First-principles data

| formula | space group | case | method | remark | result |
|---|---|---|---|---|---|
| β-Si3N4 | P63/m | interstitial H, charge +1, no free-carrier scattering, 1e20 defects/cm³, averaged over directions | HSE06 (partly with r²SCAN force constants) + T-matrix and Boltzmann transport | the same calculation in r2SCAN missed its lab check on dopants that give free carriers; the defect's scattering is probably a little low; this method makes the pure crystal's conductivity far too high | phonon thermal conductivity k$_{ph}$ at 300 K for a Casimir length of 20 nm 23.3 W m⁻¹ K⁻¹; phonon thermal conductivity k$_{ph}$ at 300 K for a Casimir length of 100 nm 58.1 W m⁻¹ K⁻¹; phonon thermal conductivity k$_{ph}$ at 300 K for a Casimir length of 1000 nm 121 W m⁻¹ K⁻¹ |
| wurtzite gallium nitride | #186 | As–vacancy complex (As$_{\mathrm{N}}$–V$_{\mathrm{Ga}}$), total spin moment of 1 μB in the 0 charge state and 0 μB in the -1 charge state | DD-r²SCAN | the same atoms are lower as another defect; it has rearranged away from the named sites; one charge is never the lowest (negative U); such values missed their lab check | reorganisation energy λ for q = 0, starting at the q = -1 equilibrium geometry 1.49 eV; reorganisation energy λ for q = -1, starting at the q = 0 equilibrium geometry 1.15 eV |
| diamond cubic Si | Fd-3m | B on Si's site next to interstitial Cu, charge 0, C3v symmetry | PBEsol at r²SCAN's lattice | further local modes may be missing | length of the shortest B–Si bond at the defect center in a supercell of 64 lattice sites with single-k-point sampling 2.069 Å |
| conversion of HF and SiH(OH)$_2$(SiH$_3$) to SiF(OH)$_2$(SiH$_3$) and H$_2$ in an aqueous medium | - | undissociated species, c = 1 mol/L, pure H2O as implicit solvent only | r²SCAN-D4/SMD//B3LYP-D4 | checked against only a few measurements; the continuum hydrates HF too weakly | reaction Gibbs energy Δ$_r$G at 25 °C -134.8 kJ/mol |
| wurtzite aluminum nitride | - | Gd replacing Al, zero net charge | hybrid DFT (HSE06) | - | d(Gd–N) for the 3 closest N atoms 2.15 Å; Gd–N bond-stretching force constant (3 nearest N neighbours) 13.0 eV/Å²; separation between gadolinium and its 4th closest neighboring nitrogen atom 2.21 Å; bond-stretching force constant k between Gd and its 4th closest N atom 9.7 eV/Å² |
| zinc-blende GeSi | #216 | Bi replacing Ge, ordered cell, defect charge +1, defect density 1e20 cm⁻³, scattering by free carriers not included | PBEsol (partly with r²SCAN force constants) + T-matrix and Boltzmann transport | the same calculation in r2SCAN missed its lab check on dopants that give free carriers; the real, disordered material conducts heat much less well | phononic thermal conductivity k$_{ph}$ at 200 K 55.1 W m⁻¹ K⁻¹; phononic thermal conductivity k$_{ph}$ at 400 K 32.8 W m⁻¹ K⁻¹; phononic thermal conductivity k$_{ph}$ at 600 K 24.2 W m⁻¹ K⁻¹ |
| Cu (copper) | #225 | (5 5 -1) free surface, miscut from (110), without reconstruction | RPBE on rescaled PBEsol geometries | not checked against measurements | surface energy 1.29 J/m2 |
| monoclinic P21/c HfO$_2$ co-doped with Gd (6.25%) and Ta (6.25%) on the cation sublattice | - | fully relaxed, single Hf$_{28}$Gd$_2$Ta$_2$O$_{64}$ SQS | DFT (r2SCAN) | - | mean static dielectric constant at fixed strain 18.5; lowest principal static κ at fixed strain 15.1; ε$_2$^S (static, ε$_1$^S ≤ ε$_2$^S ≤ ε$_3$^S, principal values) 19.3; highest principal static k value at fixed strain 21.1 |